{"formula": "amorphous SiO2 with 4.1 OH per nm², carrying the product of O-H* + Ru(cymene)(chd) → O-Ru(cymene)(chd·H)*", "case": "reaction Ru(cymene)(chd·H)* + H2 → Ru(chd·H)(H2)* + cymene (with further changes of bonds), 1.45 nm² cell, gas at 10 Pa", "xc": "transition-state theory on optB88-vdW//r2SCAN+rVV10", "remark": "not checked against measurements; a lower path may exist; one patch of a glass that a learned potential made; other bonds change too; the precursor's own reaction is doubtful; the saddle covers only part of the step; the slab has a lower form; with estimated vibrations", "log10 of the net rate per site in s⁻¹ at 150 °C, ignoring competing reactions": -11.5, "log10 of the net rate per site in s⁻¹ at 250 °C, ignoring competing reactions": -7.9, "log10 of the net rate per site in s⁻¹ at 350 °C, ignoring competing reactions": -5.6, "log10 of the net rate per site in s⁻¹ at 450 °C, ignoring competing reactions": -4.1}
{"formula": "hydroxylated (0001) face of hexagonal wurtzite ZnO with OH in bridging positions at 5.6 groups per nm²", "case": "reaction O-H* + Ru(EtCp)2 → O-Ru(EtCp)* + EtCpH (Ru(EtCp)2 = bis(ethylcyclopentadienyl)ruthenium) at a full inhibitor layer of aniline (bound by aniline + OH* → C6H6N* + H2O; 4.9 per nm²), less one molecule per cell,, 1.44 nm² surface unit cell, gas-phase pressure of 10 Pa", "xc": "transition-state theory on rev-vdW-DF2//r2SCAN+rVV10", "remark": "not checked against measurements; from a constrained structure, not a true saddle; the final products' energy is unknown; the polar slab has an unscreened field; with estimated vibrations", "log10 of the net rate per site in s⁻¹ at 150 °C, ignoring competing reactions": -61.8, "log10 of the net rate per site in s⁻¹ at 250 °C, ignoring competing reactions": -50.3, "log10 of the net rate per site in s⁻¹ at 350 °C, ignoring competing reactions": -42.4}
{"formula": "TiN (100), bare", "case": "reaction [C6H6N]* + TiI4 → I* + [C6H6N]TiI3* at a full inhibitor layer of aniline (bound by aniline → C6H6N* + ½ H2; 4.5 per nm²), 1.78 nm² surface unit cell, gas-phase pressure of 10 Pa", "xc": "transition-state theory on optB88-vdW//r2SCAN+rVV10", "remark": "not checked against measurements; a higher saddle may lie on the way; a product has no bond to the surface, and might desorb; from a constrained structure, not a true saddle; other bonds change too; the product can fall back, so it assumes a further step that takes 1 s; with estimated vibrations", "log10 of the net rate per site in s⁻¹ at 250 °C, ignoring competing reactions": -18.4, "log10 of the net rate per site in s⁻¹ at 400 °C, ignoring competing reactions": -14.8, "log10 of the net rate per site in s⁻¹ at 550 °C, ignoring competing reactions": -14.3}
{"formula": "clean Ru(0001)", "case": "reaction [C8H17S]* + HfCl4 → Cl* + [C8H17S]HfCl3 at a full inhibitor layer of 1-octanethiol (bound by OctSH → C8H17S* + ½ H2; 5.7 per nm²), 1.57 nm² surface unit cell, gas-phase pressure of 10 Pa", "xc": "transition-state theory on r2SCAN+rVV10", "remark": "not checked against measurements; from a constrained structure, not a true saddle; the final products' energy is unknown; the top may be a constrained point on the way into the layer; with estimated vibrations", "log10 of the net rate per site in s⁻¹ at 150 °C, ignoring competing reactions": -33.7, "log10 of the net rate per site in s⁻¹ at 250 °C, ignoring competing reactions": -27.4, "log10 of the net rate per site in s⁻¹ at 350 °C, ignoring competing reactions": -23.0}
{"formula": "clean W(110)", "case": "reaction HfCpCl3 → C5H4Cl3Hf* + H* (by C-H scission; HfCpCl3 = trichloro(cyclopentadienyl)hafnium) at a full inhibitor layer of butanethiol (bound by BuSH → C4H9S* + ½ H2; 6.1 per nm²), less one molecule per cell,, 1.48 nm² surface unit cell, gas-phase pressure of 10 Pa", "xc": "transition-state theory on rev-vdW-DF2//r2SCAN+rVV10", "remark": "not checked against measurements; assumes that the H is carried off; the inhibitors move aside, over an unknown barrier; the reference layer relaxed to a lower form; with estimated vibrations", "log10 of the net rate per site in s⁻¹ at 150 °C, ignoring competing reactions": -14.2, "log10 of the net rate per site in s⁻¹ at 250 °C, ignoring competing reactions": -11.9, "log10 of the net rate per site in s⁻¹ at 350 °C, ignoring competing reactions": -10.2}
{"formula": "wurtzite CoO(0001) with 5.7 bridging OH per nm² (a model of cobalt's native oxide)", "case": "reaction C4H9S* + H2 → BuSH + H* at a full inhibitor layer of butanethiol (bound by BuSH + OH* → C4H9S* + H2O; 5.7 per nm²), 1.40 nm² cell, gas at 10 Pa", "xc": "transition-state theory on r2SCAN+rVV10", "remark": "this method missed its lab check on layers' densities and losses; a higher saddle may lie on the way; an unconfirmed saddle; the reference surface relaxed to a lower form; the surface rearranged as it relaxed", "log10 of the net rate per site in s⁻¹ at 150 °C, ignoring competing reactions": -13.2, "log10 of the net rate per site in s⁻¹ at 250 °C, ignoring competing reactions": -9.6, "log10 of the net rate per site in s⁻¹ at 350 °C, ignoring competing reactions": -7.6, "log10 of the net rate per site in s⁻¹ at 450 °C, ignoring competing reactions": -6.2}
{"formula": "amorphous HfO2 with 6.7 OH per nm²", "case": "reaction O-[C3H9Si]* + HfI4 → O-HfI3* + [C3H9Si]I at a full inhibitor layer of (dimethylamino)trimethylsilane (bound by SiMe3(NMe2) + H* → SiC3H9* + C2H7N; 2.5 per nm²), 1.19 nm² cell, gas at 10 Pa", "xc": "transition-state theory on optB88-vdW//r2SCAN+rVV10", "remark": "not checked against measurements; one patch of a glass that a learned potential made; with estimated vibrations", "log10 of the net rate per site in s⁻¹ at 150 °C, ignoring competing reactions": -13.3, "log10 of the net rate per site in s⁻¹ at 250 °C, ignoring competing reactions": -11.1, "log10 of the net rate per site in s⁻¹ at 350 °C, ignoring competing reactions": -9.6}
{"formula": "clean Cu(111)", "case": "reaction Ir(MeCp)(chd) → C12H14Ir* + H* (by C-H scission; Ir(MeCp)(chd) = (1,3-cyclohexadiene)(methylcyclopentadienyl)iridium), 0.88 nm² surface unit cell, gas-phase pressure of 10 Pa", "xc": "transition-state theory on r2SCAN+rVV10", "remark": "this method missed its lab check on sticking probabilities; assumes that the H is carried off; with estimated vibrations", "log10 of the net rate per site in s⁻¹ at 150 °C, ignoring competing reactions": -0.6, "log10 of the net rate per site in s⁻¹ at 250 °C, ignoring competing reactions": -0.7, "log10 of the net rate per site in s⁻¹ at 350 °C, ignoring competing reactions": -0.7, "log10 of the net rate per site in s⁻¹ at 450 °C, ignoring competing reactions": -0.7}
{"formula": "hydroxylated monoclinic ZrO2(-111), with 4.5 bridging OH per nm², carrying the product of O-H* + MoCp2H2 → O-MoH2(C5H5)* + CpH", "case": "reaction MoH2(C5H5)* + H2 → MoH3(C5H5)* + H* (with that H on an atom that held the fragment), 1.33 nm² surface unit cell, gas-phase pressure of 10 Pa", "xc": "transition-state theory on r2SCAN+rVV10", "remark": "not checked against measurements; a higher saddle may lie on the way; an unconfirmed saddle; from a constrained structure, not a true saddle; the product can fall back, so it assumes a further step that takes 1 s", "log10 of the net rate per site in s⁻¹ at 150 °C, ignoring competing reactions": -4.4, "log10 of the net rate per site in s⁻¹ at 250 °C, ignoring competing reactions": -5.5, "log10 of the net rate per site in s⁻¹ at 350 °C, ignoring competing reactions": -6.3, "log10 of the net rate per site in s⁻¹ at 450 °C, ignoring competing reactions": -6.9}
{"formula": "β-Si3N4(0001) surface terminated with 6.0 OH nm⁻² and 6.0 NH nm⁻²", "case": "reaction N-H* + Ru(C6H6)(chd) → N-Ru(chd)(C6H6·H)* (Ru(C6H6)(chd) = (benzene)(1,3-cyclohexadiene)ruthenium), 1.50 nm² surface unit cell, gas-phase pressure of 10 Pa", "xc": "transition-state theory on HSE06-D3(BJ)//r2SCAN+rVV10", "remark": "r2SCAN+rVV10 missed its lab check on sticking probabilities; a lower path may exist; a structure isn't fully relaxed; other bonds change too; the path runs on past a lower product; the product can fall back, so it assumes a further step that takes 1 s; the saddle may be that of another motion; the slab has a lower form; with estimated vibrations", "log10 of the net rate per site in s⁻¹ at 150 °C, ignoring competing reactions": -44.4, "log10 of the net rate per site in s⁻¹ at 250 °C, ignoring competing reactions": -38.8, "log10 of the net rate per site in s⁻¹ at 350 °C, ignoring competing reactions": -35.0, "log10 of the net rate per site in s⁻¹ at 450 °C, ignoring competing reactions": -32.2}
{"formula": "a-MoO3 with 4.1 OH/nm² (Mo native oxide model)", "case": "reaction O-H* + Ru(EtCp)2 → O-Ru(EtCp)* + EtCpH (Ru(EtCp)2 = bis(ethylcyclopentadienyl)ruthenium) at a full inhibitor layer of pyridine (bound by pyridine → C5H4N* + H*; 2.0 per nm²), less one molecule per cell,, 1.46 nm² surface unit cell, gas-phase pressure of 10 Pa", "xc": "transition-state theory on r2SCAN+rVV10", "remark": "not checked against measurements; a structure isn't fully relaxed; from a constrained structure, not a true saddle; one patch of a glass that a learned potential made; with estimated vibrations", "log10 of the net rate per site in s⁻¹ at 150 °C, ignoring competing reactions": -9.1, "log10 of the net rate per site in s⁻¹ at 250 °C, ignoring competing reactions": -6.5, "log10 of the net rate per site in s⁻¹ at 350 °C, ignoring competing reactions": -4.7}
{"formula": "Si(100)-(2×1) with one Si–NH2 and one Si–H per dimer and all Si–NH2 sites along the same edge of the row", "case": "reaction N-H* + Hf(NEtMe)4 → N-Hf(NEtMe)3* + HNEtMe (Hf(NEtMe)4 = tetrakis(ethylmethylamido)hafnium), 1.18 nm² surface unit cell, gas-phase pressure of 10 Pa", "xc": "transition-state theory on optB88-vdW//r2SCAN+rVV10", "remark": "r2SCAN+rVV10 missed its lab check on sticking probabilities; crowded by its periodic images", "log10 of the net rate per site in s⁻¹ at 150 °C, ignoring competing reactions": 4.1, "log10 of the net rate per site in s⁻¹ at 250 °C, ignoring competing reactions": 3.3, "log10 of the net rate per site in s⁻¹ at 350 °C, ignoring competing reactions": 2.0, "log10 of the net rate per site in s⁻¹ at 450 °C, ignoring competing reactions": 1.0}